Computed values

When SnIn2S (space group I-42d, tetragonal) is calculated with SOGGA, the calculated E_gap is 0.00 eV.
When SnAg2CuTe4 (space group I-42m, tetragonal) is calculated with DFT-LDA, the calculated E_gap is 0.00 eV.
We ran HISS+SOC on ZnIn2MgF6 (space group Fm-3m, cubic) and found that its calculated E_gap is 3.95 eV.
We ran HSE06 hybrid DFT on Al3GaP2As2 (space group Pmm2, orthorhombic) and found that its calculated E_gap is 2.11 eV.
When NaSe (space group P-62m, hexagonal) is calculated with r²SCAN+D4, the calculated E_gap is 0.00 eV.
When Sn2InCu6Rh3 (space group C2/m, monoclinic) ([010], [100] shear strain component = +1.5%) is calculated with DFT (PBEsol), the calculated E_gap is 0.00 eV.
We ran r²SCAN0 on Sn3Pb3Se2Te4 (space group C2/m, monoclinic) and found that its calculated E_gap is 1.12 eV.
When Sn8AuAgIr2 (space group I4/mmm, tetragonal) is calculated with HISS, the calculated E_gap is 0.00 eV.
We ran HSE06 hybrid DFT on Mg3Cd2STe4 (space group R3m, rhombohedral) and found that its calculated E_gap is 1.60 eV.
We ran optPBE-vdW on HgAgCuGeSe3Te (space group P1, triclinic) and found that its calculated E_gap is 0.00 eV.
We ran B3PW91 on NaCs3Se (space group Pm-3m, cubic) and found that its calculated E_gap is 1.15 eV.
We ran r2SCAN meta-GGA on hexagonal FeInO3 (under 12 GPa) (remark: not the ground state) and found that its calculated E_gap is 0.00 eV.